DFT results

When a single Mg adatom on Cu(110) is calculated with transition-state theory on r2SCAN+rVV10 (remark: this method missed its lab check on barriers; a lower route may have been missed; the prefactor is assumed, and may be tenfold off), the exchange frequency per pathway with a surface atom at 25 °C is 8.2e+06 s⁻¹, the exchange frequency per pathway with a surface atom at 100 °C is 1.1e+08 s⁻¹, the exchange frequency per pathway with a surface atom at 250 °C is 1.9e+09 s⁻¹ and the exchange frequency per pathway with a surface atom at 400 °C is 9.7e+09 s⁻¹.